Simulation summary

With DFT-r2SCAN, we obtain for ZrSrO2I2 (P4mm) (remark: doubtful) a hole conductivity effective mass (directional harmonic mean) of 0.767 mₑ.
With DFT (LDA), we obtain for InBAl2As4 (Pm) (remark: doubtful) a hole conductivity effective mass (directional harmonic mean) of 0.161 mₑ.
With DFT-r2SCAN, we obtain for cubic CsSnBr3 (Pm-3m) a hole conductivity effective mass (directional harmonic mean) of 0.058 mₑ, a polycrystalline shear modulus in the Voigt-Reuss-Hill approximation of 10.13 GPa, a Young's modulus E in the Hill approximation of 26.32 GPa, a stiffness matrix element C11 of 50.31 GPa and a stiffness matrix element C12 of 7.64 GPa.
Calculations on W2SSe3 (P3m1) (under uniaxial strain of -1.5% in the [1-100] direction) with GFN1-xTB (tight binding) (remark: doubtful) yield a hole conductivity effective mass (directional harmonic mean) of 0.808 mₑ.
Calculations on selenium disulfide (SeS2) (C2) with r²SCAN+D3(BJ) (remark: doubtful) yield a hole conductivity effective mass (directional harmonic mean) of 0.730 mₑ.
With PBEsol+D3(BJ), we obtain for SnZn2GeO6 (R3) (under uniaxial strain of +3% in the [0001] direction) (remark: doubtful) a hole conductivity effective mass (directional harmonic mean) of 2.191 mₑ.
With BLYP, we obtain for KSbS2 (C2/c) (shear strain of +2.25% between the [001] and [010] directions) a hole conductivity effective mass (directional harmonic mean) of 0.966 mₑ.
With PBE+D3(BJ), we obtain for B3 magnesium telluride a hole conductivity effective mass (directional harmonic mean) of 0.384 mₑ.
Calculations on InAlO3 (R3c) with revPBE (remark: doubtful) yield a hole conductivity effective mass (directional harmonic mean) of 2.629 mₑ.
With revTPSS, we obtain for ZnHgCdTe3 (Imm2) a hole conductivity effective mass (directional harmonic mean) of 0.121 mₑ.
With DFT-PBE, we obtain for Al3Ga5N8 (Cm) (ε_biax = -1.2% in the (001) plane) a hole conductivity effective mass (directional harmonic mean) of 0.592 mₑ, a strain-induced change in total energy of 4.496 meV/atom and a mean in-plane stress σ_∥ (positive = tensile) of -5.262 GPa.
With rev-vdW-DF2, we obtain for GeBi3SbTe7 (P3m1) (pressure: 2 GPa) (remark: doubtful: the gap is so narrow that the bands may be inverted) a hole conductivity effective mass (directional harmonic mean) of 0.040 mₑ.
With DFT (LDA), we obtain for Pb4Cd4S7Se (Cm) a hole conductivity effective mass (directional harmonic mean) of 0.470 mₑ.
With DFT-r2SCAN, we obtain for Ge2ZrTiO6 (Pmm2) (remark: doubtful) a hole conductivity effective mass (directional harmonic mean) of 0.685 mₑ.
Calculations on a sheet of BiSb5Se9 with DFT-PBEsol yield a hole conductivity effective mass (directional harmonic mean) of 0.768 mₑ.
Calculations on chalcopyrite ZnGeP2 (I-42d) (+1% uniaxial strain along [001]) with optB88-vdW yield a hole conductivity effective mass (directional harmonic mean) of 0.162 mₑ. In experiments on unstrained ZnGeP2 (chalcopyrite, I-42d), the hole mass is 0.5 m_e.
With DFT-PBEsol, we obtain for TaYBa2F12 (C222) (remark: doubtful: the differences between the cells may be largely numerical noise or rounding) a hole conductivity effective mass (directional harmonic mean) of 5.896 mₑ.
With PBE+D3(BJ), we obtain for Bi2Se3 (Pnma) (-4.5% biaxial strain in the (010) plane, other dimensions held) a hole conductivity effective mass (directional harmonic mean) of 0.843 mₑ, a strain-induced change in total energy of 36.95 meV/atom and a mean in-plane stress σ_∥ (positive = tensile) of -5.463 GPa. As measured, unstrained Bi2Se3 (R-3m) has a hole mass of 0.12 m_e.
Calculations on TeSe5 (C2) ((001)-plane biaxial strain: +2.4%, cell clamped out of plane) with PBE+D3(BJ) yield a hole conductivity effective mass (directional harmonic mean) of 0.222 mₑ, a strain-induced change in total energy of 2.938 meV/atom and a mean in-plane stress σ_∥ (positive = tensile) of 0.994 GPa.
Calculations on anti-CdCl2-type caesium oxide with DFT-PBE yield a hole conductivity effective mass (directional harmonic mean) of 2.428 mₑ.
Calculations on delafossite copper tantalum nitride (R-3m) (ε_biax = +0.8% in the (10-10) plane) with RPBE+U yield a hole conductivity effective mass (directional harmonic mean) of 0.330 mₑ.
With DFT-PBE, we obtain for rock-salt RbCl (Fm-3m) (remark: doubtful) a hole conductivity effective mass (directional harmonic mean) of 1.907 mₑ.
Calculations on FeNaCs2F6 (Fm-3m) with AM05 (remark: doubtful) yield a hole conductivity effective mass (directional harmonic mean) of 8.002 mₑ.
With GLLB-SC, we obtain for sodium hexafluorophosphate (NaPF6) (Fm-3m) (remark: doubtful) a hole conductivity effective mass (directional harmonic mean) of 8.252 mₑ.